Calculated properties

crystal & space group & functional & result \\
\hline
VTaScO6 & P42nm & r2SCAN+U & field gradient Vzz (Sc) 2.87 ×10²¹ V/m²; field gradient's asymmetry (Sc) 0.78; quadrupole coupling size (Sc) 15.2 MHz; highest NQR line (Sc) 3.05 MHz; field gradient Vzz (Ta) 17.4 ×10²¹ V/m²; field gradient's asymmetry (Ta) 0.17 \\
Mg4Bi2O9 & P-3c1 & r2SCAN meta-GGA & field gradient Vzz (Bi) 17.3 ×10²¹ V/m²; field gradient's asymmetry (Bi) 0.00; quadrupole coupling size (Bi) 177 MHz; highest NQR line (Bi) 29.4 MHz \\
NiFeAs & P4/nmm & r2SCAN meta-GGA & field gradient Vzz (As) -3.71 ×10²¹ V/m²; field gradient's asymmetry (As) 0.00; quadrupole coupling size (As) 27.9 MHz; highest NQR line (As) 13.9 MHz \\
In2CuF8 & C2/m & r2SCAN+U & field gradient Vzz (Cu) 25.8 ×10²¹ V/m²; field gradient's asymmetry (Cu) 0.21; quadrupole coupling size (Cu) 137 MHz; highest NQR line (Cu) 69.1 MHz; field gradient Vzz (In) -6.28 ×10²¹ V/m²; field gradient's asymmetry (In) 0.79 \\